Computed values

Formula; Method; Remark; ΔG of adsorption at 200 °C and a pressure of 10 Pa, harmonic adsorbate model [eV]; ΔG of adsorption at 300 °C and a pressure of 10 Pa, harmonic adsorbate model [eV]; ΔG of adsorption at 400 °C and a pressure of 10 Pa, harmonic adsorbate model [eV]
C2H6(ads) on Ni2Al3(10-11) with Al termination; rev-vdW-DF2; this method missed its lab check on binding energies; 0.70; 0.88; 1.05